Calculated properties

| Formula | Symmetry | Theory | Formation energy from the elements [eV atom⁻¹] | experimental value |
|---|---|---|---|---|
| FeB-type TiSi | Pnma | DFT (LDA) | -0.9 | formation enthalpy -39.2 kcal/mol, or -0.85 eV/atom (298 K) |